According to r2SCAN, Zr₂HfC₂ in C2/c, No. 15 has a formation energy of -0.85 eV per atom. At the r2SCAN level, Co₃Fe₁₃ in P4/mmm, No. 123 shows a formation energy of -0.10 eV per atom. At the r2SCAN level, ZnMgK₂F₆ in P4/mmm, No. 123 shows a formation energy of -3.21 eV per atom. At the r2SCAN level, Al₁₀Si₂O₁₉ in Pm, No. 6 shows a formation energy of -3.18 eV per atom. At the r²SCAN+rVV10 level, MoRb₂As₂O₉ in P1̄, No. 2 shows a formation energy of -1.85 eV per atom. At the r2SCAN level, Rh in Fm3̄m, No. 225 (spin polarisation off) shows a formation energy of 0.00 eV per atom. According to r2SCAN, Li5GeP3 in C2/c has a formation energy of -0.60 eV per atom. According to r2SCAN, V₁₅Zn₂₄SbO₆₄ in Cm, No. 8 has a formation energy of -2.11 eV per atom.